Simulation summary

## Ge₁₃C in I-4m2, No. 119
optB86b-vdW results
remark: doubtful: it includes the strain energy of another functional's geometry
heat of formation: 0.19 eV atom⁻¹

## TaAgPtZn in I-4m2, No. 119
vdW-DF results
heat of formation: -0.16 eV atom⁻¹